Calculated properties

We ran r2SCAN on NiCo2Au3O6 in C2/m, No. 12 (remark: not the ground state; doubtful: the cell and its end members may not have kept one structure) and found that its energy of mixing from AuCoO2 and AuNiO2 in the R-3m structure is -5.417 meV/atom.